{"compound": "Si", "space_group": "Fd-3m", "system": "Al on Si's site at the 90° Shockley partial, Burgers vector 1/6⟨112⟩, line along ⟨110⟩, glide plane (111), core structure: glide set, with the double-period reconstruction, one defect per 15.4 Å of line", "method": "HSE06 on r2SCAN geometries", "remark": "the same calculation in r2SCAN missed its lab check", "binding energy to the dislocation in charge state -1 (positive = attractive) [eV]": 0.51}
{"compound": "an isolated pair of neutral Y and Tc atoms", "system": "lowest electronic state found, spin-unrestricted", "method": "scalar-relativistic r2SCAN", "expectation value of the total spin-squared operator S² at r = 0.3 Å": 0.00, "expectation value of the total spin-squared operator S² at r = 0.35 Å": 2.00, "expectation value of the total spin-squared operator S² at r = 0.4 Å": 1.00, "expectation value of the total spin-squared operator S² at r = 0.45 Å": 0.73, "expectation value of the total spin-squared operator S² at r = 0.5 Å": 0.73, "expectation value of the total spin-squared operator S² at r = 0.6 Å": 0.18}
{"compound": "MoO2(CH3)Br* + H* -> MoO2Br* + CH4* on Mo (110)", "method": "r2SCAN+rVV10//rev-vdW-DF2", "remark": "the same calculation in rev-vdW-DF2 missed its lab check; only an estimate, as no saddle converged", "energy barrier measured from the isolated adsorbed reactants [eV]": 1.83}
{"compound": "tetragonal PbTiO3", "system": "phosphorus on the oxygen site, at the 1b position with 1 titanium neighbors averaging 1.76 Å away, atoms exchanged with the elements in their pure form", "method": "DFT-HSE06", "remark": "an unsure finite-size correction; a lower state may be missing; not checked against measurements", "formation energy for E_F in the middle of the band gap [eV]": 4.57, "stable charge state q at midgap E_F [e]": 7, "ΔE_f(q = +7) with the Fermi energy at the VBM [eV]": -6.45}
{"compound": "a-Si3N4 with an areal density of 4.3 per nm² for NH2 and 4.3 per nm² for NH", "system": "Mo(CO)6 adsorbed on a full inhibitor layer of benzotriazole (bound by benzotriazole + NH2* → C6H4N3* + NH3; 3.4 per nm²), cell footprint 1.16 nm², gas pressure set to 10 Pa", "method": "transition-state theory on ωB97M-V//r2SCAN+rVV10", "remark": "not checked against measurements; one patch of a glass that a learned potential made; the slab has a lower form; with estimated vibrations", "lg θ_eq for molecular adsorption at 250 °C, with no reactions considered": -6.6}
{"compound": "amorphous In-Zn-O with In:Zn = 1:2", "system": "Zn atom (bonded to 4 O at 1.88 to 2.05 Å), sample 2, generated by quenching, no defect introduced", "method": "r2SCAN with semicore states", "remark": "such values missed their lab check; a learned potential made the glass", "⁶⁷Zn quadrupolar coupling constant C_Q [MHz]": -26.7}
{"compound": "bare Ru(0001)", "system": "reaction HfCl4 → HfCl3* + Cl* at a full inhibitor layer of trichloro(propyl)silane (bound by Si(nPr)Cl3 → SiC3H7Cl* + 2 Cl*; 1.3 per nm²), less one molecule per cell,, 1.57 nm² cell, gas at 10 Pa", "method": "transition-state theory on optB88-vdW//r2SCAN+rVV10", "remark": "not checked against measurements; an unconfirmed saddle; the inhibitors move aside, over an unknown barrier; with estimated vibrations", "Arrhenius activation energy of the reaction from the adsorbed state at 250 °C [eV]": 0.21, "log10 of the surface reaction rate constant relative to the adsorbed state, k in s⁻¹, T = 250 °C": 11.1, "log10(k_−1/s⁻¹) for the reverse step at 250 °C": 11.5, "lg(r_f / s⁻¹) per site, reverse reaction excluded, T = 250 °C": 4.1}
{"compound": "slab model of the orthorhombic Pca21 HfO2 (100) surface (free-standing, 6 cation layers)", "system": "polar axis along c, 1×2 supercell, clean surfaces, 2 Al substituting for Hf in the second cation layer, 1 O vacancy, both per 51 Å² supercell", "method": "LDA on r2SCAN+rVV10 geometries", "remark": "the same calculation in r2SCAN+rVV10 missed its lab check; the doped film is only metastable; the doped film is only metastable with the dopants in the middle", "energy of segregation from the centre of the film (negative if exothermic) [eV per Al]": -0.483}
{"compound": "the gas-phase reaction Al(NMe2)(OiPr)2 → Al(OiPr)2 + NMe2", "method": "a collision-limit estimate on PBE0-D3(BJ)", "remark": "not checked against measurements", "common logarithm of an upper bound on the high-pressure-limit rate constant in s⁻¹ at 200 °C": -20.3, "common logarithm of an upper bound on the high-pressure-limit rate constant in s⁻¹ at 300 °C": -13.3, "common logarithm of an upper bound on the high-pressure-limit rate constant in s⁻¹ at 400 °C": -8.3}
{"compound": "gaseous GeH3(iPr)", "system": "name: isopropylgermane", "method": "ωB97M-V//ωB97X-D3(BJ)", "cation energy change on optimisation from the neutral molecule's geometry [eV]": -0.99}
{"compound": "V_O defect in the interface region of a-HfO2 on a-InGaZnO4", "system": "0.7 Å into the amorphous HfO2 from interface 2, total charge +2, reaction: H in the O vacancy + H on a nearby anion → the vacancy + H2", "method": "HISS", "remark": "one path at one site in one model; not checked against measurements", "reverse barrier [eV]": 0.38}
{"compound": "Zn + Ge system (two neutral atoms in free space)", "system": "lowest state found, head-on (180° c.m. scattering), c.m. energies", "method": "scalar-relativistic r2SCAN", "remark": "not checked against measurements", "internuclear separation at closest approach for E = 1000 eV [angstrom]": 0.568, "internuclear separation at closest approach for E = 3000 eV [angstrom]": 0.3963}
{"compound": "defect of charge +2 consisting of holes self-trapped as a peroxide in an amorphous oxide of indium, gallium and zinc in the atomic ratio 3:2:1", "system": "within a few Å of an O site at E_V, initially d(O–Zn) = 1.90 Å and d(O–In) = 2.08, 2.10 Å, E_F = E_C, vs. pristine film", "method": "DFT-r2SCAN", "remark": "a learned potential made the glass; not checked against measurements, and a related check on crystals missed; one site in one model", "defect formation energy, q = +2 [eV]": 2.39}
{"compound": "gaseous WCl5(NHMe)⁻", "system": "doublet, anion of: pentachloro(methylamido)tungsten", "method": "ωB97X-D3(BJ)", "distance from the W centre to the nearest ligand Cl atom [angstrom]": 2.339, "longest W(center)–Cl(ligand) distance [angstrom]": 2.402, "internuclear separation R(W–N) [angstrom]": 1.926, "smallest ∠(Cl–W–Cl) [°]": 86, "largest Cl–W–Cl bond angle [°]": 176, "minimum bond angle θ(Cl–W–N) [°]": 86}
{"compound": "5-layer stack of WS2 in AbA BcB CbC BaB AcA stacking", "system": "stacking notation starts at the bottom, capitals mark anions", "method": "rev-vdW-DF2", "remark": "not checked against measurements", "a (fixed at the monolayer value) [angstrom]": 3.170, "interlayer binding energy E_b per interface [meV/Å^2]": 22.63, "electrostatic potential of the top vacuum region relative to the bottom one [mV]": -183.4, "out-of-plane polarization P_2D (positive upward) [pC/m]": -1.624}
{"compound": "the gas-phase silylation CrO2Cl2 + SiH4 → CrO2(SiH3)Cl + HCl", "method": "ωB97M-V//ωB97X-D3(BJ)", "remark": "not checked against measurements; a species has a lower, rearranged form", "ΔH_r(T = 298 K) [kJ/mol]": 21.2, "reaction Gibbs energy Δ_rG at 100 °C and 1 bar [kJ/mol]": 13.3, "reaction Gibbs energy Δ_rG at 200 °C and 1 bar [kJ/mol]": 11.3, "reaction Gibbs energy Δ_rG at 300 °C and 1 bar [kJ/mol]": 9.2, "reaction Gibbs energy Δ_rG at 400 °C and 1 bar [kJ/mol]": 7.0}